Crystal	Case	Method	Remark	Result
organosilicate glass (SiCOH) with CH2 as a quarter of its bridges (modelled as Si32C16O48H32)	one H2O molecule	transition-state theory on r²SCAN on r²SCAN+rVV10 geometries	not checked against measurements; the glass is a bond-switching model; may hold only below about 10^4 Pa; uncertain by an order of magnitude or more; a real film may be far more permeable	log10 of the permeability in mol/(m s Pa) (dilute gas, 25 °C, median over 5 cells) -19.3
SiO2 in the amorphous state	one Cl2 molecule, at the bottleneck of one simulation cell, within a ring of 9 Si and 9 O, centered 2.46 Å from the nearest atom of the unperturbed glass, shortest contact Cl···O 2.85 Å	transition-state theory on r²SCAN+rVV10	not checked against measurements; a learned potential made the glass; uncertain by an order of magnitude or more; a real film may be far more permeable	log10 of the permeability in mol/(m s Pa) (that cell's, dilute gas, 200 °C) -17.9; log10 of the permeability in mol/(m s Pa) (that cell's, dilute gas, 400 °C) -17.1; log10 of the permeability in mol/(m s Pa) (that cell's, dilute gas, 900 °C) -16.2
organosilica glass (SiCOH) with Si:CH3 = 3:2 (model composition Si27C18O45H54)	one Cl2 molecule	transition-state theory on r²SCAN+rVV10	not checked against measurements; the glass is a bond-switching model; may hold only below about 10^5 Pa; for the intact gas, which may also react with the glass; uncertain by an order of magnitude or more; a real film may be far more permeable; in some cells a lower path may be missing, or the top is approximate, as no saddle converged, or what the saddle joins is unconfirmed	log10 of the permeability in mol/(m s Pa) (dilute gas, 25 °C, median over 5 cells) -21.8
SiO2 glass with six Si atoms per OH group (represented by Si36O75H6)	one Kr atom, at the bottleneck of one simulation cell, within a ring of 7 Si and 7 O, centered 2.16 Å from the nearest atom of the unperturbed glass, shortest contact Kr···O 2.75 Å	transition-state theory on r²SCAN+rVV10	not checked against measurements; the glass is a bond-switching model; uncertain by an order of magnitude or more; a real film may be far more permeable	log10 of the permeability in mol/(m s Pa) (that cell's, dilute gas, 200 °C) -28.8; log10 of the permeability in mol/(m s Pa) (that cell's, dilute gas, 400 °C) -24.5
amorphous phosphosilicate with a 1:8 phosphorus-to-silicon atom ratio (represented by Si32P4O74)	one CO2 molecule	transition-state theory on rev-vdW-DF2 on r²SCAN+rVV10 geometries	not checked against measurements; the glass is a bond-switching model; may hold only below about 10^4 Pa; uncertain by an order of magnitude or more; a real film may be far more permeable; in some cells what the saddle joins is unconfirmed, or the barrier is only a lower bound for its path	log10 of the permeability in mol/(m s Pa) (dilute gas, 25 °C, median over 5 cells) -32.9
H-free a-SiO_xC_y with 9 at.% C (cell composition Si42C10O64)	one HF molecule, at the bottleneck of one simulation cell, within a ring of 8 Si, 2 C and 6 O, centered 1.92 Å from the nearest atom of the unperturbed glass, shortest contact H···O 1.54 Å	transition-state theory on r²SCAN+rVV10	not checked against measurements; the glass is a bond-switching model; for the intact gas, which may also react with the glass; uncertain by an order of magnitude or more; a real film may be far more permeable	log10 of the permeability in mol/(m s Pa) (that cell's, dilute gas, 200 °C) -30.1; log10 of the permeability in mol/(m s Pa) (that cell's, dilute gas, 400 °C) -25.7; log10 of the permeability in mol/(m s Pa) (that cell's, dilute gas, 900 °C) -21.3
sp²-bonded amorphous BN	one Xe atom	transition-state theory on r²SCAN on r²SCAN+rVV10 geometries	not checked against measurements; the glass is a bond-switching model; uncertain by an order of magnitude or more; a real film may be far more permeable	log10 of the permeability in mol/(m s Pa) (dilute gas, 25 °C, median over 5 cells) -103.0; log10 of the permeability in mol/(m s Pa) (dilute gas, 200 °C, median over 5 cells) -70.2; log10 of the permeability in mol/(m s Pa) (dilute gas, 400 °C, median over 5 cells) -53.6
hydrogenated a-C containing 36 atom % H (C96H54 supercell)	one NO molecule, bottleneck in one amorphous cell, ringed by 17 C atoms, centred 1.46 Å from the closest atom of the unperturbed matrix, shortest contact d(N–H) = 1.98 Å	transition-state theory on r²SCAN+rVV10	not checked against measurements; the glass is a bond-switching model; the search can miss sites where the gas takes an electron or reacts; a lower path may be missing; uncertain by an order of magnitude or more; a real film may be far more permeable	log10 of the permeability in mol/(m s Pa) (that cell's, dilute gas, 200 °C) -31.1; log10 of the permeability in mol/(m s Pa) (that cell's, dilute gas, 400 °C) -26.5
borophosphosilicate glass with three B and two P to 14 Si (modelled as Si28B6P4O75)	one CO2 molecule	transition-state theory on rev-vdW-DF2 on r²SCAN+rVV10 geometries	not checked against measurements; the glass is a bond-switching model; may hold only below about 10^4 Pa; uncertain by an order of magnitude or more; a real film may be far more permeable	log10 of the permeability in mol/(m s Pa) (dilute gas, 25 °C, median over 5 cells) -34.0
fluorosilicate glass (SiOF) with 7 atomic percent fluorine (model composition Si36F8O68)	one NH3 molecule, at the bottleneck of one simulation cell, within a ring of 8 Si and 8 O, centered 2.28 Å from the nearest atom of the unperturbed glass, shortest contact H···O 2.07 Å	transition-state theory on r²SCAN+rVV10	not checked against measurements; the glass is a bond-switching model; may hold only below about 10^5 Pa; uncertain by an order of magnitude or more; a real film may be far more permeable	log10 of the permeability in mol/(m s Pa) (that cell's, dilute gas, 25 °C) -18.2
SiOCN glass (H atomic fraction 11%, model stoichiometry Si40O40N18C10H14)	one CO2 molecule	transition-state theory on r²SCAN+rVV10	not checked against measurements; the glass is a bond-switching model; may hold only below about 10^3 Pa; for the intact gas, which may also react with the glass; uncertain by an order of magnitude or more; a real film may be far more permeable	log10 of the permeability in mol/(m s Pa) (dilute gas, 25 °C, median over 5 cells) -26.4